First-principles data

| formula | symmetry | system | functional | remark | result |
|---|---|---|---|---|---|
| cubic ZrNbMn2 | Fm-3m, cubic | W-on-Nb substitution, substituted fraction x = 1/8 | GGA-PBEsol | - | energy of substitution 0.08 eV |
| trigonal ZrSn2O6 | P-31m, trigonal | - | HSE | - | computed largest E_g near the Fermi energy 5.015 eV; computed E_gap (HOMO-LUMO) 5.015 eV |
| cubic NbNiSn(110) slab | F-43m, cubic | 10.5 Å thick | LDA | - | workfunction 4.60 eV |
| tetragonal CrCo3 | P4/mmm, tetragonal | neutral Cr vacancy, 32-atom cell, Co-rich growth conditions | GGA-PBEsol | doubtful | ΔE_f 2.47 eV |
| trigonal TaSi2 | P3_112, trigonal | Re-on-Si substitution, substituted fraction x = 1/18 | SevenNet-l3i5 (machine-learned potential) | - | energy of substitution 1.28 eV |
| hexagonal KPuCO5 | P6_3/mmc, hexagonal | neutral O vacancy (1-fold site), supercell of 48 atoms | vdW-DF2 | doubtful: the moment doesn't fit the electron count, so bands are partly filled on this k-mesh | total spin magnetic moment of the cell 10.53 Bohr magnetons; maximum local spin moment 4.610 Bohr magnetons |
| tetragonal SnGe2 | I-4m2, tetragonal | Al-on-Ge substitution (next to 4 Sn), substituted fraction x = 1/20 | optPBE-vdW | doubtful: it includes the strain energy of another functional's geometry | energy of substitution 0.23 eV |
| CaTlSbCl6 | P312 | - | SevenNet-l3i5 (machine-learned potential) | - | atomic volume 34.2 Å3/atom |
| hexagonal W2MoN3 | P-6m2, hexagonal | S-on-N substitution (next to 6 W), substituted fraction x = 1/12 | GGA-PBEsol | - | energy of substitution 2.26 eV |
| tetragonal AgHg2AlSe4(100) slab | I-42m, tetragonal | 9.0 Å thick | GGA-PBEsol | - | ionization potential (IP) 5.87 eV |
| hexagonal Ga2S3 | - | Se-on-Ga substitution (site 1 of 2), substituted fraction x = 1/12 | r²SCAN | - | total spin magnetic moment of the cell 1 Bohr magnetons; maximum local spin moment 0.228 Bohr magnetons |
| tetragonal Mg2HfZn3(110) slab | P4/mmm, tetragonal | 8.9 Å thick | r²SCAN+D3(BJ)-ATM+SOC | - | electronic DOS in a window of about ±0.2 eV centered on the Fermi energy 0.456 states/eV per atom |
| Ti4ZnInN2 | P-6m2 | neutral In vacancy, 32-atom cell | r²SCAN | - | average outward movement of the atoms coordinating the defect site -0.011 Å; largest displacement of a host atom 0.056 Å |
| tetragonal BaNiSnGe2 | I4mm, tetragonal | - | r²SCAN | - | unit-cell edge length a 4.617 Å; unit-cell parameter c 10.37 Å; calculated density 6.908 g/cc; ⟨d_NN⟩ 2.686 Å; smallest interatomic separation 2.464 Å |
| Fe2Ni7 | P-62m | Zn substituting for Fe, 1 in 6 | r²SCAN | - | electronic DOS in a window of about ±0.4 eV centered on the Fermi energy 0.889 states/eV per atom; spin polarisation near the Fermi level -64.94 %; total spin magnetic moment of the cell 26.9 Bohr magnetons; maximum local spin moment 2.952 Bohr magnetons |
| monoclinic Cu4Mg2SiGeSe3S5 | Cm, monoclinic | - | LDA | doubtful: it includes the strain energy of another functional's geometry | formation energy -0.62 eV atom⁻¹ |
| hexagonal Rb3OI(11-20) slab | P6_3/mmc, hexagonal | 7.7 Å thick | HSE | - | CBM depth below vacuum 0.99 eV |
| orthorhombic Ca2Ag | Pnma, orthorhombic | - | LDA | - | electronic DOS in a window of about ±0.4 eV centered on the Fermi energy 0.822 states/eV per atom |
| hexagonal Zr2CoGa3(10-10) slab | P6_3/mmc, hexagonal | 9.0 Å thick | HSE | - | workfunction 3.69 eV |
| PdCoO2 delafossite | - | Na-on-Pd substitution, substituted fraction x = 1/7 | GGA-PBEsol | - | energy of substitution -0.43 eV |
| monoclinic K2CdCl4 | C2/m, monoclinic | Se-on-Cl substitution (next to 2 Cd), substituted fraction x = 1/16 | r²SCAN | - | unit-cell edge length a 12.81 Å; b 4.049 Å; unit-cell parameter c 8.341 Å; average nearest-neighbor distance at the 2-coordinate dopant site 2.707 Å; atomic volume change ΔΩ/Ω_0 0.815 % |
| tetragonal Zr4TiIn5(110) slab | P4/mmm, tetragonal | 8.7 Å thick | PET-OMAD-S (machine-learned potential) | - | surface energy 1.35 J m⁻² |
| tetragonal AgAlTe2 | I-42d, tetragonal | Gd-on-Ag substitution, substituted fraction x = 1/10 | GGA-PBEsol | doubtful | total spin magnetic moment of the cell 7.726 Bohr magnetons; maximum local spin moment 7.023 Bohr magnetons |
| tetragonal MoCr4(100) slab | I4/m, tetragonal | 9.7 Å thick | r²SCAN+rVV10 | doubtful: it includes the strain energy of another functional's geometry | surface energy 3.69 J m⁻² |